DFT results

DFT-HSE06 gives N on O's site next to interstitial Cu in alpha-quartz SiO2 (P3221) (charge +2, spin 1, about C1 symmetry, nucleus: O with 2 Si at 1.59 to 1.63 Å, 2.61 Å from the atom with the most spin) an a_iso(¹⁷O) of -7.22 MHz, an A_dip(¹⁷O) (A∥ = A_iso + 2A_dip) of -3.87 MHz, a ¹⁷O quadrupolar coupling constant CQ of -5.00 MHz, a ηQ of 0.18, a net spin within the atom's Voronoi cell of 0.043 electrons and an integrated s spin density inside the atomic PAW sphere of 0.002 electrons.
DD-PBE0 on HSE06 geometries predicts that arsenic substituting for aluminum (As_Al) in alpha-Al2O3 (R-3c) (charge -3, spin 1/2, about C1 symmetry, nucleus: O with 3 Al at 1.77 to 1.84 Å, 2.35 Å from the atom with the most spin) (remark: this charge is never the stable one) has an a_iso(¹⁷O) of -100 MHz, an A_dip(¹⁷O) (A∥ = A_iso + 2A_dip) of -14.9 MHz, a ¹⁷O quadrupolar coupling constant CQ of 3.58 MHz and a net spin within the atom's Voronoi cell of 0.098 electrons.
r2SCAN on HSE06 geometries gives iron substituting for gallium (Fe_Ga) in ZnGaInO4 (P2/m) (Ga and Zn ordered in rows, charge 0, spin 5/2, about Cs symmetry, nucleus: O with 1 Ga at 1.88 Å, 1 Fe at 1.92 Å and 1 Zn at 1.99 Å, 1.92 Å from the atom with the most spin, mean of 2 alike) (remark: in a test radical the isotropic part was over 25% off the all-electron value) an a_iso(¹⁷O) of -15.0 MHz and an A_dip(¹⁷O) (A∥ = A_iso + 2A_dip) of -2.17 MHz.
PBEsol on HSE06 geometries gives gallium substituting for hafnium (Ga_Hf) in ordered Hf0.5Zr0.5O2 (Pc) (polar orthorhombic phase, Hf and Zr in alternate (001) planes, charge -2, spin 1/2, about C1 symmetry, nucleus: O with 2 Zr at 2.11 to 2.17 Å, 1 Hf at 2.18 Å and 1 Ga at 2.28 Å, 2.28 Å from the atom with the most spin) (remark: this charge is never the stable one) an a_iso(¹⁷O) of -73.1 MHz, an A_dip(¹⁷O) (A∥ = A_iso + 2A_dip) of -5.40 MHz, a ¹⁷O quadrupolar coupling constant CQ of 0.85 MHz and a net spin within the atom's Voronoi cell of 0.056 electrons.
DD-PBE0 on HSE06 geometries predicts that the silicon-nitrogen pair (Si_In–N_O) in bixbyite In2O3 (charge +1, spin 1/2, on the In site with 6 O at a mean 2.19 Å, about C1 symmetry, nucleus: O with 1 Si at 1.68 Å and 2 In at 2.47 to 2.48 Å, 2.74 Å from the atom with the most spin) (remark: this charge is never the stable one) has an a_iso(¹⁷O) of -8.79 MHz, an A_dip(¹⁷O) (A∥ = A_iso + 2A_dip) of -6.81 MHz, a ¹⁷O quadrupolar coupling constant CQ of -4.65 MHz and a net spin within the atom's Voronoi cell of 0.037 electrons.
PBEsol on HSE06 geometries gives cobalt substituting for hafnium (Co_Hf) in monoclinic HfO2 (charge -1, spin 2, about C1 symmetry, nucleus: O with 1 Co at 1.92 Å and 2 Hf at 2.04 to 2.12 Å, 1.92 Å from the atom with the most spin) an a_iso(¹⁷O) of -17.4 MHz, an A_dip(¹⁷O) (A∥ = A_iso + 2A_dip) of -3.90 MHz, a ¹⁷O quadrupolar coupling constant CQ of -2.03 MHz and a net spin within the atom's Voronoi cell of 0.216 electrons.
PBEsol on HSE06 geometries predicts that Fe on Sn's site in rutile SnO2 (P42/mnm) (charge -1, spin 5/2, about D2h symmetry, nucleus: O with 2 Sn at 2.03 to 2.04 Å and 1 Fe at 2.04 Å, 2.04 Å from the atom with the most spin, mean of 4 alike) has an a_iso(¹⁷O) of -11.6 MHz, an A_dip(¹⁷O) (A∥ = A_iso + 2A_dip) of -2.11 MHz, a ¹⁷O quadrupolar coupling constant CQ of 5.43 MHz and a net spin within the atom's Voronoi cell of 0.133 electrons.
DD-PBE0 on HSE06 geometries predicts that an oxygen-site vacancy (V_O) in α-quartz GeO2 (charge +1, spin 1/2, about C1 symmetry, nucleus: O with 2 Ge at 1.74 to 1.76 Å, 1.76 Å from the atom with the most spin) (remark: this charge is never the stable one) has an a_iso(¹⁷O) of -81.8 MHz, an A_dip(¹⁷O) (A∥ = A_iso + 2A_dip) of -11.9 MHz, a ¹⁷O quadrupolar coupling constant CQ of -7.76 MHz and a net spin within the atom's Voronoi cell of 0.073 electrons.
DFT-HSE06 gives Al on Zr's site in monoclinic ZrO2 (P21/c) (charge 0, spin 1/2, about C1 symmetry, nucleus: O with 3 Zr at 2.05 to 2.20 Å, 2.77 Å from the atom with the most spin) (remark: a lower, rearranged state exists) an a_iso(¹⁷O) of -8.26 MHz, an A_dip(¹⁷O) (A∥ = A_iso + 2A_dip) of -6.63 MHz, a net spin within the atom's Voronoi cell of 0.036 electrons, an integrated s spin density inside the atomic PAW sphere of 0.001 electrons and a site-projected net spin of p character (PAW sphere) of 0.034 electrons.
DD-PBE0 on HSE06 geometries gives the vacancy-aluminum pair (V_O–Al_Ti) in rutile TiO2 (P4_2/mnm) (charge 0, spin 1/2, about C1 symmetry, nucleus: O with 3 Ti at 1.86 to 2.00 Å, 2.0 Å from the atom with the most spin) an a_iso(¹⁷O) of 7.35 MHz, an A_dip(¹⁷O) (A∥ = A_iso + 2A_dip) of -3.98 MHz and a net spin within the atom's Voronoi cell of 0.016 electrons.
DFT-HSE06 predicts that ruthenium substituting for zinc (Ru_Zn) in zincite (ZnO) (charge +3, spin 1/2, about Cs symmetry, nucleus: O with 4 Zn at 1.93 to 1.99 Å, 3.95 Å from the atom with the most spin, mean of 2 alike) has an a_iso(¹⁷O) of -2.85 MHz, an A_dip(¹⁷O) (A∥ = A_iso + 2A_dip) of -1.26 MHz, a ¹⁷O quadrupolar coupling constant CQ of 0.40 MHz, a ηQ of 0.87, a net spin within the atom's Voronoi cell of 0.006 electrons and a site-projected net spin of p character (PAW sphere) of 0.005 electrons.
r2SCAN on HSE06 geometries gives interstitial O next to interstitial O in beta-Ga2O3 (C2/m) (charge -1, spin 1/2, about Ci symmetry, nucleus: O with 3 Ga at 1.84 to 1.96 Å, 2.52 Å from the atom with the most spin, mean of 2 alike) (remark: this charge is never the stable one; in a test radical the isotropic part was over 25% off the all-electron value) an a_iso(¹⁷O) of -10.2 MHz and an A_dip(¹⁷O) (A∥ = A_iso + 2A_dip) of -3.76 MHz.
DD-PBE0 on HSE06 geometries gives a titanium-site vacancy (V_Ti) in antiferrodistortive TiSrO3 (charge -1, spin 1/2, about C1 symmetry, nucleus: O with 1 O at 1.32 Å, 1 Ti at 2.39 Å and 4 Sr at 2.74 to 2.84 Å, 1.32 Å from the atom with the most spin) (remark: this charge is never the stable one; the state is in doubt; some of the distortion may be the host's own) an a_iso(¹⁷O) of -33.7 MHz, an A_dip(¹⁷O) (A∥ = A_iso + 2A_dip) of -74.8 MHz and a net spin within the atom's Voronoi cell of 0.428 electrons.
DFT-HSE06 gives the hydrogen-vacancy pair (H_i–V_O) in zircon-type HfSiO4 (charge -2, spin 1/2, about C1 symmetry, nucleus: O with 1 Si at 1.72 Å and 2 Hf at 2.09 to 2.21 Å, 3.79 Å from the atom with the most spin) an a_iso(¹⁷O) of -23.1 MHz, an A_dip(¹⁷O) (A∥ = A_iso + 2A_dip) of -2.48 MHz, a net spin within the atom's Voronoi cell of 0.019 electrons, an integrated s spin density inside the atomic PAW sphere of 0.003 electrons and a site-projected net spin of p character (PAW sphere) of 0.011 electrons.
DD-PBE0 on HSE06 geometries gives fluorine substituting for oxygen (F_O) in cubic Y2O3 (charge 0, spin 1/2, about C1 symmetry, nucleus: O with 4 Y at 2.22 to 2.29 Å, 2.22 Å from the atom with the most spin) (remark: this charge is never the stable one) an a_iso(¹⁷O) of -13.1 MHz, an A_dip(¹⁷O) (A∥ = A_iso + 2A_dip) of -2.98 MHz, a ¹⁷O quadrupolar coupling constant CQ of -0.97 MHz and a net spin within the atom's Voronoi cell of 0.058 electrons.